DFT-r2SCAN predicts that Pu3Al (space group Pm-3m) has an average screening contribution to the Al 2p3/2 shift of 0.00 eV.